Computed values

| crystal | case | theory | remark | result |
|---|---|---|---|---|
| reaction W((CH3)3CN)(N(CH3)2)2* → W(N(CH3)2)2* + (CH3)3CN* on W(110) | - | rev-vdW-DF2 | this method missed its lab check | activation barrier from the adsorbed reactant 1.00 eV |
| elementary step HCN* + * → CH* + N* on Ru(0001) | - | rev-vdW-DF2 | this method missed its lab check | activation barrier from the adsorbed reactant 0.64 eV; energy of the transition state relative to the gas-phase reactant -1.41 eV |
| reaction Al(C2H5)(acac)* → Al(acac)* + C2H5* on Al/Sc-terminated Al3Sc(111) | acac: acetylacetonate | r2SCAN+rVV10//rev-vdW-DF2 | the same calculation in rev-vdW-DF2 missed its lab check | activation barrier from the adsorbed reactant 0.99 eV |
| the reaction cyclo[C(CC)CHCH(O)CHCHCH]* → cyclo[C(CC)CCH(O)CHCHCH]* + H* on Mo(111) | - | rev-vdW-DF2 | this method missed its lab check | activation barrier from the adsorbed reactant 0.66 eV |
| the reaction SiBrCl3* → SiBrCl2* + Cl* on Si-terminated C49-TiSi2(021) (axes a < c < b) | - | optB88-vdW//rev-vdW-DF2 | the same calculation in rev-vdW-DF2 missed its lab check | activation barrier from the adsorbed reactant 0.62 eV; energy of the transition state relative to the gas-phase reactant 0.13 eV |
| surface reaction Rh(CH$_{2}$CHCH)(CO)$_{2}$_ads → Rh(CO)$_{2}$_ads + CH$_{2}$CHCH_ads on Rh(111) with an O precoverage of 9.9 × 10¹⁴ atoms/cm² | A = 1.01 nm² | r2SCAN+rVV10//rev-vdW-DF2 | the same calculation in rev-vdW-DF2 missed its lab check on clean surfaces' barriers; the layer rearranges into a higher form than its reference, and a lower one may exist; the search may have missed a lower arrangement of the layer; the slab's lower magnetic state isn't used | activation barrier from the adsorbed reactant 1.60 eV; reverse activation barrier from the separately adsorbed products 1.67 eV |
| the reaction CH3C(CH)NC(CH3)(O)NC(CH2)CH2* → CH3C(CH)NC(CH3)NC(CH2)CH2* + O* on Cu(111) | - | rev-vdW-DF2 | this method missed its lab check | activation barrier from the adsorbed reactant 0.32 eV |
| the reaction CF3CCHC(CF2)O* → CF2CCHC(CF2)O* + F* on Al-terminated θ-CuAl2(001) | - | rev-vdW-DF2 | this method missed its lab check; the barrier may be far too high, as the path may not begin at the reactant's lowest pose | activation barrier from the adsorbed reactant 0.60 eV |